{"formula": "2H-tungsten disulfide", "case": "Te-on-S substitution, optimal growth conditions for doping, Te at -0.17 eV and S at -1.37 eV on a chemical-potential scale where the pure elements are 0", "xc": "r2SCAN+rVV10 with HSE06 band edges", "remark": "not converged with the cell's size; not checked against measurements", "formation energy with Fermi level at valence band top (charge 0) [eV]": 0.30, "formation energy with Fermi level in mid gap [eV]": 0.30}
{"formula": "MgZn7Se8", "sg": "F-43m", "case": "La on Mg's site, an ordered alloy, in the growth that favours it most, with chemical potentials relative to the elements of -3.31 eV for La and -1.26 eV for Mg", "xc": "r2SCAN with HSE06 band edges", "remark": "not checked against measurements", "formation energy with Fermi level at valence band top (charge +1) [eV]": 0.41, "formation energy with Fermi level at valence band top (charge -1) [eV]": 6.07, "formation energy with Fermi level in mid gap [eV]": 1.66}
{"formula": "C-type dysprosia", "case": "Al-on-Dy substitution, Wyckoff site 8a, coordination number 6 with O ligands, mean distance 2.28 Å, optimal growth conditions for this dopant, elemental-referenced chemical potentials -6.92 eV (Al) and -7.83 eV (Dy)", "xc": "r2SCAN with HSE06 band edges + a polaron self-interaction correction", "remark": "the guest's 4f shell is frozen; not checked against measurements", "formation energy with Fermi level at valence band top (charge +1) [eV]": 0.74}
{"formula": "alpha-aluminum oxide", "case": "Se-on-O substitution, optimal growth conditions for doping, Se at 0 eV and O at -3.84 eV on a chemical-potential scale where the pure elements are 0", "xc": "r2SCAN with HSE06 band edges", "remark": "an unsure finite-size correction; not checked against measurements", "formation energy with Fermi level at valence band top (charge +6) [eV]": -5.33, "formation energy with Fermi level at valence band top (charge +5) [eV]": -5.12, "formation energy with Fermi level at valence band top (charge +4) [eV]": -3.87}
{"formula": "GaAl7N8", "sg": "Cm", "case": "C on Al's site, an ordered alloy, on the 4b site with 4 N neighbours at a mean 1.89 Å, in the growth that favours it most, with chemical potentials relative to the elements of 0 eV for C and -2.23 eV for Al", "xc": "r2SCAN with HSE06 band edges", "remark": "not checked against measurements", "formation energy with Fermi level at valence band top (charge +1) [eV]": 2.10, "formation energy with Fermi level at valence band top (charge 0) [eV]": 5.78, "formation energy with Fermi level at valence band top (charge -1) [eV]": 9.92, "formation energy with Fermi level in mid gap [eV]": 4.72}
{"formula": "CuAu-ordered AlAs2Ga", "case": "interstitial Cl, ordered alloy, under the most favorable growth conditions for the defect, Δμ_Cl = -1.96 eV relative to the elemental phase", "xc": "r2SCAN with HSE06 band edges", "remark": "a lower state may be missing; not checked against measurements", "formation energy with Fermi level at valence band top (charge +1) [eV]": 2.75, "formation energy with Fermi level at valence band top (charge 0) [eV]": 3.96, "formation energy with Fermi level at valence band top (charge -1) [eV]": 4.64, "formation energy with Fermi level in mid gap [eV]": 3.67}
{"formula": "rutile germania", "sg": "P4_2/mnm", "case": "interstitial Mg, best-case growth conditions for incorporation, μ_Mg = -3.58 eV with the elemental standard state as zero", "xc": "r2SCAN with HSE06 band edges + a hydrogenic model with r2SCAN's band mass", "remark": "a lower state may be missing; not checked against measurements", "formation energy with Fermi level at valence band top (charge +1) [eV]": 1.93, "formation energy with Fermi level at valence band top (charge 0) [eV]": 5.66}
{"formula": "rhombohedral YOF", "sg": "R-3m", "case": "interstitial Ru, in the growth that favours it most, with chemical potentials relative to the elements of 0 eV for Ru", "xc": "r2SCAN with HSE06 band edges", "remark": "a lower state may be missing; an unsure finite-size correction; not checked against measurements", "formation energy with Fermi level at valence band top (charge +5) [eV]": -4.75, "formation energy with Fermi level at valence band top (charge +4) [eV]": -4.36, "formation energy with Fermi level at valence band top (charge +3) [eV]": -3.79}
{"formula": "indium gallium zinc oxide", "sg": "R3m", "case": "Zr-on-Ga substitution, optimal growth conditions for doping, Zr at -5.1 eV and Ga at -0.8 eV on a chemical-potential scale where the pure elements are 0", "xc": "r2SCAN with HSE06 band edges", "remark": "not checked against measurements", "formation energy with Fermi level at valence band top (charge +1) [eV]": -1.85, "formation energy with Fermi level in mid gap [eV]": -0.33}
{"formula": "zinc-blende boron phosphide", "sg": "F-43m", "case": "interstitial Na, best-case growth conditions for incorporation, μ_Na = -0.39 eV with the elemental standard state as zero", "xc": "r2SCAN with HSE06 band edges + a hydrogenic model with r2SCAN's band mass", "remark": "a lower state may be missing; not checked against measurements", "formation energy with Fermi level at valence band top (charge 0) [eV]": 6.53}
{"formula": "alpha-arsenic tritelluride", "sg": "C2/m", "case": "Al-on-As substitution, 4i Wyckoff site, 6 Te neighbours, mean distance 2.88 Å, most favourable growth conditions, Δμ_Al = -1.31 eV and Δμ_As = 0 eV relative to the elemental phases", "xc": "r2SCAN+rVV10 with HSE06 band edges", "remark": "not checked against measurements", "formation energy with Fermi level at valence band top (charge 0) [eV]": 0.10, "formation energy with Fermi level in mid gap [eV]": 0.10}
{"formula": "zinc-blende silicon carbide", "case": "interstitial B, best-case growth conditions for incorporation, μ_B = -0.03 eV with the elemental standard state as zero", "xc": "r2SCAN with HSE06 band edges + a hydrogenic model with r2SCAN's band mass", "remark": "a lower state may be missing; not checked against measurements", "formation energy with Fermi level at valence band top (charge 0) [eV]": 6.38}
{"formula": "HZO", "sg": "P-1", "case": "interstitial Si, ordered alloy, under the most favorable growth conditions for the defect, Δμ_Si = -0.02 eV relative to the elemental phase", "xc": "r2SCAN with HSE06 band edges", "remark": "a lower state may be missing; an unsure finite-size correction; not checked against measurements", "formation energy with Fermi level at valence band top (charge +4) [eV]": -10.38, "formation energy with Fermi level at valence band top (charge +3) [eV]": -6.40, "formation energy with Fermi level in mid gap [eV]": 0.37}
{"formula": "cubic BAs", "sg": "F-43m", "case": "C on B's site, in the growth that favours it most, with chemical potentials relative to the elements of 0 eV for C and -0.24 eV for B", "xc": "r2SCAN with HSE06 band edges", "remark": "not checked against measurements", "formation energy with Fermi level at valence band top (charge +1) [eV]": 1.65, "formation energy with Fermi level at valence band top (charge 0) [eV]": 3.12, "formation energy with Fermi level in mid gap [eV]": 2.56}
{"formula": "α-GeSe", "sg": "Pnma", "case": "interstitial C, with the pure elements as reservoirs", "xc": "hybrid DFT (HSE06)", "remark": "a lower state may be missing; not converged with the cell's size; not checked against measurements", "formation energy with Fermi level at valence band top (charge 0) [eV]": 3.72}
{"formula": "GeSi3", "sg": "P-4m2", "case": "Au-on-Ge substitution, ordered alloy, at the chemical-potential limit that minimizes the defect formation energy, μ_Au = -0.02 eV and μ_Ge = 0 eV referenced to the elements", "xc": "r2SCAN with HSE06 band edges", "remark": "not checked against measurements", "formation energy with Fermi level at valence band top (charge +1) [eV]": 1.29, "formation energy with Fermi level at valence band top (charge 0) [eV]": 1.61, "formation energy with Fermi level at valence band top (charge -1) [eV]": 2.23, "formation energy with Fermi level in mid gap [eV]": 1.61}